Computed values

- crystalline PdCl2 (space group Pnnm), etch reaction PdCl2(s) + H2O(g) → PdCl(OH)(g) + HCl(g): RPBE//r2SCAN+rVV10 (remark: only r2SCAN+rVV10 has a lab check's verdict; another spin state is close in energy) ΔE_overall per atom removed 2.22 eV
- (111) surface of CdF2, reaction Cd* + 2 F* + 2 HCl(g) → Cd vacancy + CdCl2(g) + 2 HF(g) at a top Cd atom (originally bonded to 7 F), 1.50 nm^2 surface supercell: RPBE//r2SCAN+rVV10 (remark: r2SCAN+rVV10 missed its lab check on which materials etch) ΔE_overall per atom removed 0.90 eV
- β-ZrF4(100) carrying one extra ZrF4 formula unit, reaction Zr* + 4 F* + 2 SiH4(g) → ZrH2F2(g) + 2 SiH3F(g) at the added Zr atom (originally bonded to 6 F), 1.54 nm^2 surface supercell: RPBE//r2SCAN+rVV10 (remark: r2SCAN+rVV10 missed its lab check on which materials etch) ΔE_overall per atom removed 2.19 eV
- AlF3 in amorphous form, reaction Al* + 3 F* + CO(g) → Al vacancy + AlF3(CO)(g) at a top Al atom (originally bonded to 5 F), 1.39 nm^2 surface supercell: ωB97M-V//r2SCAN+rVV10 (remark: not checked against measurements; one site of one small amorphous model) ΔE_overall per atom removed 3.58 eV
- GaF3(01-12) with one added GaF3 unit, reaction Ga* + 3 F* + Si(CH3)3(OCH3)(g) → GaF2(OCH3)(g) + SiF(CH3)3(g) at the added Ga atom (originally bonded to 6 F), 2.01 nm² cell: HSE06-D3(BJ)//r2SCAN+rVV10 (remark: r2SCAN+rVV10 missed its lab check on which materials etch) ΔE_overall per atom removed 2.18 eV
- unpassivated MgO(100) surface, reaction Mg* + 2 HCl(g) + 2 PEt3(g) → Mg vacancy holding 2 H + MgCl2(PEt3)2(g) at a top Mg atom (originally bonded to 5 O), 1.41 nm^2 surface supercell: ωB97M-V//r2SCAN+rVV10 (remark: not checked against measurements) ΔE_overall per atom removed -1.19 eV
- crystalline ZrF4 (space group C2/c), etch reaction ZrF4(s) + DME(g) → ZrF4(DME)(g) (DME = 1,2-dimethoxyethane): rev-vdW-DF2//r2SCAN+rVV10 (remark: only r2SCAN+rVV10 has a lab check's verdict) ΔE_overall per atom removed 0.71 eV
- crystalline CuI (space group F-43m), etch reaction CuI(s) + 2 PMe3(g) → CuI(PMe3)2(g): r2SCAN+rVV10 ΔE_overall per atom removed -0.88 eV